{"compound": "adsorbed CH2 on TMS-capped α-cristobalite SiO2(101), 2.4 O-TMS/nm² and 2.4 OH/nm²", "system": "not dissociated, surface concentration 0.61E14 cm-2", "method": "r²SCAN+rVV10", "remark": "distant slab atoms move, so it may depend on the cell's size; one of several forms of this termination; at best metastable, as a reacted form is lower in r2SCAN+rVV10", "E_def(surface) [eV]": 0.06, "adsorbate distortion energy [eV]": 0.00, "interaction energy of the deformed adsorbate and surface [eV]": -0.31, "nonlocal vdW term of the adsorption energy [eV]": -0.15, "change in zero-point energy upon adsorption [eV]": 0.06, "top harmonic vibrational wavenumber of the adsorbate [cm⁻¹]": 3344}
{"compound": "N2O on the fluorinated anatase TiO2(101) surface, terminal F 5.2 nm⁻², bridging F 5.2 nm⁻²", "system": "not dissociated, surface concentration 0.86E14 cm-2", "method": "r²SCAN+rVV10", "E_def(surface) [eV]": 0.01, "adsorbate distortion energy [eV]": 0.00, "interaction energy of the deformed adsorbate and surface [eV]": -0.25, "nonlocal vdW term of the adsorption energy [eV]": -0.14, "change in zero-point energy upon adsorption [eV]": 0.02, "top harmonic vibrational wavenumber of the adsorbate [cm⁻¹]": 2342}
{"compound": "ZrCl4 adsorbed on monolayer MoSe2 (freestanding)", "system": "not dissociated, surface concentration 0.66E14 cm-2", "method": "r²SCAN+rVV10", "E_def(surface) [eV]": 0.00, "adsorbate distortion energy [eV]": 0.02, "interaction energy of the deformed adsorbate and surface [eV]": -0.48, "nonlocal vdW term of the adsorption energy [eV]": -0.35, "change in zero-point energy upon adsorption [eV]": 0.01, "top harmonic vibrational wavenumber of the adsorbate [cm⁻¹]": 419}
{"compound": "SiHCl3 on the bare titanium (0001) surface", "system": "not dissociated, surface concentration 0.84E14 cm-2", "method": "r²SCAN+rVV10", "remark": "the slab's magnetism is unchecked; the slab's magnetism is probably much exaggerated; at best metastable, as a reacted form is lower in r2SCAN+rVV10", "E_def(surface) [eV]": 0.04, "adsorbate distortion energy [eV]": 0.01, "interaction energy of the deformed adsorbate and surface [eV]": -0.53, "nonlocal vdW term of the adsorption energy [eV]": -0.37, "change in zero-point energy upon adsorption [eV]": 0.00, "top harmonic vibrational wavenumber of the adsorbate [cm⁻¹]": 2290}